First-principles data

hybrid DFT (HSE06) gives Pb at the Ga position in Al1 As8 Ga7 (F-43m) (ordered compound, not a random alloy, Wyckoff site 4a, 4 × As at d_avg = 2.46 Å) a minimum Pb–As interatomic distance in charge state +1 of 2.64 Å, a distance of the Pb atom from the lattice site, charge +1 of 0.04 Å, a minimum Pb–As interatomic distance in charge state 0 of 2.70 Å and a distance of the Pb atom from the lattice site, charge 0 of 0.04 Å.